First-principles data

crystal, space group, case, functional, remark, result
Si–N bond cleavage by F⁻ in the silicon nitride cluster model Si(NH2)(OH)2-NH2 in aqueous solution, -, "3 further explicit waters, etchant at 1 mol/L, associative path", r2SCAN-D4/SMD//B3LYP-D4, this method missed its lab check; ωB97M-V's Si-N barriers are far below those from measured etch rates, "Gibbs energy barrier at 25 °C (largest rise from the reactants or any minimum reached first) 52.3 kJ/mol; log10 of the Eyring rate per bond in s⁻¹ (25 °C, 1 mol/L of etchant) 3.6"
pair of neutral I and Ir atoms in vacuum, -, "lowest electronic state found, relative to the separate atoms", scalar-relativistic ωB97M-V, "not checked against measurements; lacks spin-orbit coupling, which matters here", interaction energy (2 Å apart) 0.349 eV; interaction energy (2.2 Å apart) -2.027 eV
SiH3(ads) → SiH2(ads) + H(ads) on Si-terminated NbSi2(10-12), -, -, optB88-vdW//rev-vdW-DF2, the same calculation in rev-vdW-DF2 missed its lab check, activation barrier from the adsorbed reactant 0.34 eV
NH3* on rutile GeO2(110) fluorinated with 5.6 on-top and 5.6 bridging F per nm², -, "coverage 0.93 per nm², intact", ωB97M-V//r2SCAN+rVV10, not checked against measurements; depends on the slab's thickness, adsorption energy (negative if bound) -0.34 eV
"model of the native oxide film on cobalt, wurtzite CoO(0001) with bridging OH at a surface density of 5.7 nm⁻²", -, "reaction Ru(EtCp)2 → C14H17Ru* + H* (by C-H scission; Ru(EtCp)2 = bis(ethylcyclopentadienyl)ruthenium) at a full inhibitor layer of aniline (bound by aniline + OH* → C6H6N* + H2O; 3.6 per nm²), 1.40 nm² cell, gas at 10 Pa", transition-state theory on rev-vdW-DF2//r2SCAN+rVV10, "not checked against measurements; an unconfirmed saddle; other bonds change too; the product can fall back, so it assumes a further step that takes 1 s; this method nearly closes the oxide's gap; with estimated vibrations", "log10 of the net rate per site in s⁻¹, ignoring competing reactions (150 °C) -19.8; log10 of the net rate per site in s⁻¹, ignoring competing reactions (250 °C) -18.8; log10 of the net rate per site in s⁻¹, ignoring competing reactions (350 °C) -18.0"
clean Si(100)-p(2×2) surface with asymmetric dimers, -, "Cl atom (in Cl4Ta; bonded to Ta; one of 3 alike) of reacted TaCl5 (split into Cl4Ta (on Si) and Cl (on Si)), coverage 0.85 per nm²", r2SCAN on r2SCAN+rVV10 geometries, "other products may be lower; less sure, as electrons probably drifted into a level that the hole pulls down", "Bader charge of Cl (with the core hole, counting its charge) 0.03 e; adsorbate's gain of Bader electrons with the core hole (which overstates the charge transfer) 0.40"
As-for-Se substitution in a freestanding 2H-phase MoSe2 monolayer, -, -, hybrid DFT (HSE06), depends on the cell's size; such values missed their lab check, transition level above valence band (+1/0) -0.19 eV; transition level below conduction band (+1/0) 2.16 eV; transition level relative to the vacuum level (+1/0) -5.91 eV
corundum (Al2O3), -, "Sb-for-Al substitution, net spin 0 μB at charge +2 and 1 μB at charge +1", hybrid DFT (HSE06), one charge is never the lowest (negative U); such values missed their lab check, "relaxation energy (charge +2, from the geometry of charge +1) 1.85 eV; Huang Rhys factor (charge +2, from the geometry of charge +1) 32; effective phonon energy (charge +2, along the +2/+1 configuration coordinate) 51 meV; relaxation energy (charge +1, from the geometry of charge +2) 1.97 eV; Huang Rhys factor (charge +1, from the geometry of charge +2) 35; effective phonon energy (charge +1, along the +2/+1 configuration coordinate) 50 meV"
4H-SiC, -, "Ti-for-C substitution, 4H polytype, hexagonal (h) C site, charge +2, Ti relaxed off the site, like an interstitial beside a vacancy, no free-carrier scattering, 1e20 defects/cm³", HSE06 (partly with r2SCAN force constants) + T-matrix and Boltzmann transport, "the same calculation in r2SCAN missed its lab check on dopants that give free carriers; from a small supercell, whose images affect the defect strongly", mean phonon-defect scattering rate from the mass change alone (2 THz) 0.12 ns⁻¹; mean phonon-defect scattering rate from the mass change alone (3 THz) 0.72 ns⁻¹; mean phonon-defect scattering rate from the mass change alone (4 THz) 2.8 ns⁻¹; mean phonon-defect scattering rate from the mass change alone (6 THz) 29 ns⁻¹; mean phonon-defect scattering rate from the mass change alone (8 THz) 100 ns⁻¹; mean phonon-defect scattering rate from the mass change alone (12 THz) 39 ns⁻¹
amorphous InGaZnO4, -, "In atom (bonded to 5 O and 1 H; to 6 O without the defect; 2.06 Å from the defect) at interstitial H (charge -1; as H on metal; nearest metals Ga at 1.6 Å, In at 2.1 Å, In at 2.7 Å, Zn at 3.3 Å and In at 3.4 Å)", LAK on r2SCAN geometries, "such values missed their lab check, which had only other elements; a learned potential made the glass; usually not the lowest form at this charge", quadrupole coupling C_Q of ¹¹⁵In -156 MHz
non-crystalline SiOₓ of composition x = 1.5 (Si44O66 cell), -, "reaction Si-O + HF → Si-F + H-O of one molecule with one Si-O bond, lowest found in a search over such bonds", PBE0-D3(BJ) on r2SCAN+rVV10 geometries, "barely checked against measurements; the glass is a bond-switching model; probably about 0.2 eV too low, to judge by coupled cluster on molecules", transition-state energy (relative to the free gas and the empty glass) 0.36 eV
pair of neutral P and Zn atoms in vacuum, -, "lowest electronic state found, head-on collision, by centre-of-mass energy", scalar-relativistic CCSD(T), not checked against measurements, distance of closest approach (at 1 eV) 1.878 Å; distance of closest approach (at 3 eV) 1.689 Å; distance of closest approach (at 10 eV) 1.439 Å; distance of closest approach (at 30 eV) 1.179 Å; distance of closest approach (at 100 eV) 0.899 Å; distance of closest approach (at 300 eV) 0.690 Å
NiB, Cmcm, -, rev-vdW-DF2, not checked against measurements, harmonic enthalpy of formation at 298 K -0.250 eV/atom
Cu at the Σ19 (116) symmetric tilt grain boundary about [1-10] in bcc Mo, -, one solute atom per 0.61 nm², DFT (r2SCAN), only its sign was checked against measurements, Rice-Wang change in the work of separation per solute atom (negative if embrittling) (solute left where the cleavage finds it) -0.34 eV; change in the work of separation per area (solute left where the cleavage finds it) -0.09 J/m²
pair of neutral Li and Sr atoms in vacuum, -, "lowest electronic state found, relative to the separate atoms", scalar-relativistic MP2, not checked against measurements, interaction energy (2 Å apart) 2.831 eV; interaction energy (2.2 Å apart) 2.043 eV; interaction energy (2.4 Å apart) 1.428 eV; interaction energy (2.6 Å apart) 0.843 eV; interaction energy (2.8 Å apart) 0.450 eV; interaction energy (3 Å apart) 0.205 eV
the reaction MoH(Cp)* → MoH* + (Cp)* on Si-terminated tetragonal MoSi2(112), -, -, rev-vdW-DF2, "this method missed its lab check; no saddle, and the path may rise further", energy of the proposed path's top above the adsorbed reactant 1.75 eV